Simulation summary

DFT (r2SCAN) gives V3Ta3B4 (space group #38) an elastic constant (C11) of 495 GPa, an elastic constant (C12) of 153 GPa, an elastic constant (C13) of 151 GPa, an elastic constant (C22) of 535 GPa, an elastic constant (C23) of 156 GPa and an elastic constant (C33) of 506 GPa. r²SCAN+rVV10 predicts that NpS2Cl2 (space group #12) has an elastic constant (C44) of 8.7 GPa, an elastic constant (C55) of 6.1 GPa, an elastic constant (C66) of 17.6 GPa, an elastic constant (C15) of 0.4 GPa, an elastic constant (C25) of -0.3 GPa and an elastic constant (C35) of -0.4 GPa. DFT (r2SCAN) gives Sn2Sr3 (space group #96) an elastic constant (C11) of 54.3 GPa, an elastic constant (C12) of 19.6 GPa, an elastic constant (C13) of 18.8 GPa, an elastic constant (C33) of 66.5 GPa, an elastic constant (C44) of 24.4 GPa and an elastic constant (C66) of 9.4 GPa. r²SCAN+rVV10 gives MgB2F8 (space group #12) an elastic constant (C44) of 30.7 GPa, an elastic constant (C55) of 37.0 GPa, an elastic constant (C66) of 34.8 GPa, an elastic constant (C15) of 13.7 GPa, an elastic constant (C25) of -17.3 GPa and an elastic constant (C35) of 0.8 GPa.